(101) surface of α-cristobalite SiO2 with a single-silanol density of 4.9 nm⁻², etch step (*O)3SiH + HF(g) → (*O)2SiHF + *OH (HF breaking the Si-O back bond), lateral cell size: 1.63 nm² by HSE06-D3(BJ)//r2SCAN+rVV10 with a ωB97M-V cluster correction (remark: not checked against measurements) => adsorption energy E_ads before reaction (negative = exothermic) -0.64 eV, ΔE (separated reactants → product) 0.05 eV
rhombohedral indium gallium zinc oxide in No. 160, P(O) center, ordered crystal model, O site in a 3 Ga/1 Zn coordination shell, defect charge q = -1, N_def = 1×10^20 cm^-3, phonon-electron scattering omitted by HSE06 (partly with r2SCAN force constants) + T-matrix and Boltzmann transport (remark: the same calculation in r2SCAN missed its lab check on dopants that give free carriers; the real, disordered material conducts heat much less well) => average phonon-defect scattering rate at 0.5 THz due to the mass difference only 0.00024 ns⁻¹, average phonon-defect scattering rate at 1 THz due to the mass difference only 0.0038 ns⁻¹, average phonon-defect scattering rate at 1.5 THz due to the mass difference only 0.019 ns⁻¹, average phonon-defect scattering rate at 2 THz due to the mass difference only 0.053 ns⁻¹, average phonon-defect scattering rate at 3 THz due to the mass difference only 0.33 ns⁻¹, average phonon-defect scattering rate at 4 THz due to the mass difference only 0.95 ns⁻¹
O(2×2)/Ru(0001) surface with hcp-site O at 1/4 ML coverage, C atom (bonded to H, 2 C and Co, and to Ru of the surface) of intact adsorbed CoCp2, surface coverage 0.99 nm⁻² by r2SCAN on r2SCAN+rVV10 geometries => ground-state Bader charge of C -0.18 e, QTAIM charge of C in the presence of the core hole, including the hole's charge -1.15 e, Bader electrons gained by the adsorbate upon core-hole creation (overestimates the charge transfer) 0.92
an O vacancy holding one H in amorphous In2O3, charge +1, with H bonded to In at 1.88 Å, In at 1.93 Å, and 2.67 Å from the nearest O by DFT-r2SCAN (remark: a learned potential made the glass; this method's wavenumbers just missed their lab check) => largest harmonic wavenumber of the hydrogen vibrations 1526 cm⁻¹, Bader atomic charge of H -0.48 e
gas-phase ion-pair formation e⁻ + WOF4(OMe2) → WOF4⁻ + Me2O⁺ + e⁻ by ωB97M-V//ωB97X-D3(BJ) (remark: not checked against measurements) => 0 K thermochemical limit for the reaction 8.17 eV
OH-terminated amorphous Al2O3 (7.2 OH nm⁻²), reaction O-H* + AlMe2(OiPr) → O-AlMe(OiPr)* + CH4 (AlMe2(OiPr) = isopropoxodimethylaluminium) at a full inhibitor layer of aniline (bound by aniline + OH* → C6H6N* + H2O; 4.5 per nm²), at a gas pressure of 10 Pa, in a 1.11 nm² simulation cell by transition-state theory on r2SCAN+rVV10 (remark: not checked against measurements; one patch of a glass that a learned potential made; the slab has a lower form; with estimated vibrations) => log10 of the site-normalised net rate (s⁻¹) at 150 °C, parallel reactions not considered -13.3, log10 of the site-normalised net rate (s⁻¹) at 250 °C, parallel reactions not considered -11.7, log10 of the site-normalised net rate (s⁻¹) at 350 °C, parallel reactions not considered -10.6
hydroxylated monoclinic HfO2(-111) at 2.3 terminal and 2.3 bridging OH per 100 Å², after adsorbing 3.1 HF per 100 Å², in-plane supercell area: 1.31 nm2 by r2SCAN+rVV10 => valence-band maximum (VBM) of the upper half-slab on the absolute vacuum scale -7.19 eV, LUMO level of the upper half of the slab relative to vacuum -2.14 eV
decomposition of surface-bound H2 to 2 surface-bound hydrogen atoms on Mo(110) already carrying 10.7 F per nm², periodic surface cell of 1.12 square nanometres by harmonic transition-state theory on RPBE//rev-vdW-DF2 (remark: an adsorbed state may be short-lived; the layer has a lower arrangement that the search missed) => log10 of the forward rate constant in s⁻¹ at 200 °C 9.7, log10 of the forward rate constant in s⁻¹ at 300 °C 10.3, log10 of the forward rate constant in s⁻¹ at 400 °C 10.7